First-principles data

compound & space group & functional & density of states within about 0.2 eV of the Fermi level [states/eV per atom] \\
\hline
Nb$_2$Ta$_2$Ti$_2$C$_3$ & C2/m & LDA+SOC & 0.600 \\